Calculated properties

[a mean-field microkinetic model on optB88-vdW//rev-vdW-DF2 (worse than guessing on published processes)] thermal ALD of W on W(110) from WOF4, then HCHO, doses: 10 Pa for 2 s then 100 Pa for 10 s, with 5 s purges (remark: this model missed its lab check; saturation is unsure, as dense layers rebuild the surface; no growth of W, with solid C favoured; that may be false, as this functional puts deposition too far uphill; the outcome rests on a by-product's vapour pressure, which is very unsure): net W growth per cycle (200 °C) = 0.00 atoms/nm²